formula	symmetry	system	theory	remark	result
Ag₃PTe₄	Pmn2₁, #31	(110) surface plane, film thickness 11.3 Å	HSE06 hybrid DFT	-	electron affinity 4.0 eV
Hf₄TaSSe₉	P1, #1	point defect V(Hf)[0] (site 2 of 4), 30-atom cell, μi = μi(pure element)	r2SCAN meta-GGA	doubtful: it includes the strain energy of another functional's geometry	formation energy 5.7 eV
Ta₂Pt₃S₂Se₈	P1̄, #2	point defect Nb(Ta), 1-in-4 replacement	HSE06+D3(BJ)	-	substitution energy -0.2 eV
MgHf₂Ga₉	P4/mmm, #123	point defect V(Hf)[0], 24-atom cell, μi = μi(pure element)	PET-OMAD-S (machine-learned potential)	-	formation energy 1.5 eV
Hf₂CN₄	P3̄m1, #164	(101̄1) surface plane, film thickness 14.2 Å	HSE06 hybrid DFT	-	ionization potential 6.2 eV
ScRh₆Ga₅	C2/m, #12	-	DFT (PBEsol)	-	density of states within about 0.4 eV of the Fermi level 0.378 states/eV per atom
In₄NAs₂Sb	R3m, #160	point defect Hᵢ[0], 32-atom host supercell	r2SCAN+SOC	-	density of states within about 0.4 eV of the Fermi level 0.119 states/eV per atom
Hg₄Zn₅CdS₆Te₄	Cm, #8	-	r2SCAN meta-GGA	-	formation energy -0.5 eV per atom
Hf2PdAu3	P4mm	(110) surface, 7.4 Å film	r2SCAN+rVV10+SOC	doubtful: it includes the strain energy of another functional's geometry	surface energy 1.8 J/m²
Pt2NiSi4	R-3m	-	vdW-DF-cx	doubtful: it includes the strain energy of another functional's geometry	formation energy -0.5 eV per atom
Ta₂WN₃	P6̄m2, #187	(112̄0) surface plane, film thickness 5.8 Å	r2SCAN+SOC	-	density of states within about 0.2 eV of the Fermi level 0.551 states/eV per atom
Hg₂Zn₅Se₂Te₅	P1, #1	point defect Ga(Hg) (next to 4 Te), 1-in-4 replacement	PBEsol+D3(BJ)	-	calculated widest gap near the Fermi level 0.340 eV; calculated gap between filled and empty levels 0.000 eV
Sr₅SnSe₆	C2/m, #12	(010) surface plane, film thickness 13.1 Å	DFT-LDA	-	ionization potential 3.4 eV
SrCa3Al4O10	P1	-	HSE06 hybrid DFT	doubtful: the cell and its end members may not have kept one structure	energy of mixing from Ca2Al2O5 and Sr2Al2O5 in the Ima2 structure 3.304 meV/atom
Zr₄Ru₃Rh	Amm2, #38	-	HSE06 hybrid DFT	doubtful: the cell and its end members may not have kept one structure	energy of mixing from ZrRh and ZrRu in the Cmcm structure 12.65 meV/atom
TaCr2	Fd-3m	Na substituting for Ta, 1 in 8	r2SCAN meta-GGA	-	substitution energy 4.1 eV